Calculated properties

We ran PBEsol on r2SCAN geometries on N on O's site (1.7 Å into the monoclinic HfO2(010) from the electrode's outer plane; nearest its centre are N at 0.0 Å, Mo at 1.9 Å and Hf at 2.1 Å) in a stack of monoclinic HfO2(010) between Mo(110) electrodes with 5.6 more O per nm² (remark: atoms' shifts narrowly missed their lab check; one small model of the interface) and found that its initial-state Mo 3d binding energy shift due to the defect, for a single atom 1.9 Å from the defect centre is -0.03 eV, its initial-state Hf 4f binding energy shift due to the defect, for a single atom 2.1 Å from the defect centre is -0.20 eV, its initial-state Hf 4f binding energy shift due to the defect, for a single atom 2.2 Å from the defect centre is -0.09 eV, its initial-state Mo 3d binding energy shift due to the defect, for a single atom 2.5 Å from the defect centre is 0.10 eV, its defect-induced O 1s XPS binding energy shift in the initial-state approximation, averaged over 2 atoms located 2.6 Å from the center of the defect is 0.03 eV and its initial-state O 1s binding energy shift due to the defect, for a single atom 2.8 Å from the defect centre is 0.02 eV.